First-principles data

r²SCAN run on Al substituting for Ni at the Σ5 (210)[001] symmetric tilt grain boundary in NiAl with the CsCl structure, substituting for Ni 0.3 Å from the boundary plane, one antisite atom per 0.73 nm² (remark: not checked against measurements) finished: energy change on moving the solute from a substitutional site in bulk NiAl to the segregation site = -1.10 eV